Computed values

- hydroxylated monoclinic HfO2(-111) surface (2.3 terminal OH/nm², 2.3 bridging OH/nm²), surface Hf atom (bonded to 6 O, and to N of the adsorbate; 1.8 Å below the adsorbate-free surface's top heavy atom) beside the adsorbed product of the step O-Zr(C5H5)(NMe2)2* + H2O → O-Zr(C5H5)(NMe2)(OH)* + HNMe2 (earlier: ZrCp(NMe2)3 binds at O-H and loses NMe2 as HNMe2), adsorbate coverage of 0.76 per nm²: PBEsol ΔSCF on r²SCAN+rVV10 geometries (remark: its lab check passed, but had no case like this; its calibration, in a metal, may not carry over; the product may have lower forms; less sure for a transition metal in a compound) Hf 4f7/2 core-level binding energy (CLBE, from the surface's pre-adsorption vacuum level, aligned to one measured peak) 20.98 eV